Computed values

Within r2SCAN+rVV10, one Ar atom in hydrogenated amorphous silicon carbonitride (a-SiCN:H, 21 at.% H, Si46N32C26H28 cell) (at one cell's lowest site, centred 2.08 Å from the nearest atom of the undisturbed glass, closest contact Ar to H 2.59 Å) (remark: not checked against measurements; the glass is a bond-switching model; bonds of the glass change) is found to have an incorporation energy E_inc (free-gas reference, negative means bound) of -0.17 eV and a zero-point vibrational energy (ZPVE) correction to the solution energy of 0.01 eV.

Within rev-vdW-DF2 on r2SCAN+rVV10 geometries, one HCl molecule in methylated silica glass (SiCOH) with three Si atoms for every two methyl groups (simulation cell Si27C18O45H54) (at one cell's lowest site, centred 2.93 Å from the nearest atom of the undisturbed glass, closest contact H to O 1.85 Å) (remark: not checked against measurements; the glass is a bond-switching model) is found to have an incorporation energy E_inc (free-gas reference, negative means bound) of -0.41 eV.

amorphous AlN with one added Sn atom (charge +2, Fermi level at mid-gap, mean over cells' lowest sites) was studied in DFT-r2SCAN (remark: not checked against measurements; a learned potential made the glass; the glass settled further in some cells), where its E_sol (ref. bulk Sn) equals 2.99 eV and its insertion energy relative to an isolated Sn atom equals -0.14 eV.

Within r2SCAN on r2SCAN+rVV10 geometries, one CO2 molecule in amorphous SiN:H network in which H makes up 20% of the atoms (Si44N62H26 cell) (at one cell's lowest site, centred 2.61 Å from the nearest atom of the undisturbed glass, closest contact O to H 2.14 Å) (remark: not checked against measurements; the glass is a bond-switching model; for the intact gas, which may also react with the glass) is found to have an incorporation energy E_inc (free-gas reference, negative means bound) of -0.32 eV.

One H2O molecule in non-crystalline Ta2O5 (at one cell's lowest site, centred 1.84 Å from the nearest atom of the undisturbed glass, closest contact H to O 1.55 Å) was studied in r2SCAN+rVV10 (remark: not checked against measurements; a learned potential made the glass; bonds of the glass change; for the intact gas, which may also react with the glass), where its incorporation energy E_inc (free-gas reference, negative means bound) equals -1.11 eV and its zero-point vibrational energy (ZPVE) correction to the solution energy equals 0.13 eV.

A F interstitial in Al3 Ti1 [I4/mmm, No. 139] (most stable site, F next to 2 Al and 1 Ti, F taken from HF with release of H2) was studied in r2SCAN+rVV10 on rescaled r2SCAN geometries (remark: not checked against measurements), where its solution energy without ZPE correction equals 1.32 eV and its E_sol incl. r2SCAN ZPE equals 1.27 eV.

B bound to the Al vacancy in Al1 Co1 [Pm-3m, No. 221] (B next to 8 Co and 6 Al, including the vacancy's formation, B taken from α-rhombohedral B, removed Al referred to the pure element) was studied in RPBE on rescaled r2SCAN geometries (remark: not checked against measurements; run without spin, though r2SCAN would give the crystal moments), where its solution energy without ZPE correction equals 2.04 eV.

Within r2SCAN+rVV10, one HF molecule in borophosphosilicate glass (Si28B6P4O75, B:P:Si = 3:2:14) (at one cell's lowest site, centred 2.12 Å from the nearest atom of the undisturbed glass, closest contact H to O 1.47 Å) (remark: not checked against measurements; the glass is a bond-switching model; for the intact gas, which may also react with the glass) is found to have an incorporation energy E_inc (free-gas reference, negative means bound) of -0.56 eV and a zero-point vibrational energy (ZPVE) correction to the solution energy of 0.08 eV.